First-principles data

InGaZnO4 in a low-density amorphous state at 5.53 g/cm³, Ga atom (bonded to 4 O; to 5 O without the defect; 2.54 Å from the defect) at an O vacancy (charge 0; the missing O was bonded to 1 In, 2 Ga and 1 Zn; nearest metals Ga at 1.7 Å, Zn at 1.8 Å, In at 2.4 Å, Ga at 2.5 Å and Ga at 3.4 Å) / r²SCAN (remark: such values missed their lab check; a learned potential made the glass) / quadrupole coupling C_Q of ⁷¹Ga: 4.0 MHz / field-gradient asymmetry η: 0.51